r²SCAN+rVV10 predicts that a slab of Pca2_1 Hf0.5Zr0.5O2(111) in contact on both sides with the (111) surface of short-circuited iridium electrodes (6 cation planes thick, ordered alloy, fcc Ir strained to fit the film, abrupt single-domain model, polarization counted from cubic fluorite, with 1/2 N added for each outermost cation at its top interface, polarized toward the top interface, at the interface that the polarization points away from) (remark: not checked against measurements) has an area-normalised count of contacts from film oxygen to electrode iridium of 8.8 per nm², a min. contact length (film O to electrode Ir) of 1.98 Å, a mean contact distance between the film's oxygen and the electrode's iridium atoms of 2.14 Å, an area-normalised count of contacts from film hafnium to electrode iridium of 15.5 per nm², a min. contact length (film Hf to electrode Ir) of 2.98 Å and a mean contact distance between the film's hafnium and the electrode's iridium atoms of 3.45 Å.